Computed values

Formula	Space group	Theory	Theoretical energy gap [eV]
ZnGaSbTe	R3m, rhombohedral	DD-r2SCANH with spin-orbit coupling	1.1